First-principles data

| Crystal | Symmetry | System | Method | Result |
|---|---|---|---|---|
| Mg4YAg | Pmma | zinc-on-magnesium substitution (ZnMg) (next to 2 Ag, 8 Mg and 2 Y), sublattice concentration 1/16 | AM05 | DOS within ~0.4 eV of E_F 0.498 states/eV per atom |
| LaCoIn5 | P4/mmm | neutral lanthanum-on-indium antisite defect (LaIn) (12-fold site), calculated in a cell of 28 atoms | OFR2 | DOS within ~0.4 eV of E_F 0.604 states/eV per atom |
| Hf3ZrIr4Sb4 | P-42m | - | DFT-r2SCAN | DOS within ~0.4 eV of E_F 0.241 states/eV per atom; Hill-averaged shear modulus G_H 67.92 GPa; aggregate Young's modulus Y (VRH) 177.6 GPa; stiffness matrix element C11 254.4 GPa; stiffness matrix element C12 105.5 GPa; stiffness matrix element C13 104.8 GPa |
| rock-salt ScN | Fm-3m | - | LDA+SOC | DOS within ~0.4 eV of E_F 0.043 states/eV per atom |
| NbAu2 | P6/mmm | - | r²SCAN+D3(BJ) | DOS within ~0.4 eV of E_F 0.333 states/eV per atom |
| B2 IrAl | Pm-3m | molybdenum-on-iridium substitution (MoIr), with 6.25% molybdenum | DFT-PBEsol | DOS within ~0.4 eV of E_F 0.256 states/eV per atom |
| post-perovskite CaIrO3 | - | sulfur-on-oxygen substitution (SO) (4-fold site), sublattice concentration 1/18 | DFT-r2SCAN | DOS within ~0.4 eV of E_F 0.504 states/eV per atom |
| TaNi | P4/mmm | neutral C interstitial, 32-atom cell | vdW-DF3-opt1 | DOS within ~0.4 eV of E_F 0.874 states/eV per atom |
| TiNbRu6 | P4/mmm | neutral titanium-on-ruthenium antisite defect (TiRu) (next to 8 Ru and 4 Ti), calculated in a cell of 32 atoms | DFT-r2SCAN | DOS within ~0.4 eV of E_F 1.080 states/eV per atom |
| Zr2Ni12Si7 | P-3 | - | DFT (LDA) | DOS within ~0.4 eV of E_F 0.541 states/eV per atom |
| WPO4F | C2/c | - | DFT-r2SCAN | DOS within ~0.4 eV of E_F 0.667 states/eV per atom |
| CaPd2GeSi | P4/nmm | neutral silicon vacancy (VSi), calculated in a cell of 40 atoms | optB88-vdW | DOS within ~0.4 eV of E_F 0.467 states/eV per atom |